Calculated properties

PBEsol run on Ag2Pd (P-3m1) finished: E_f = 0.0 eV per atom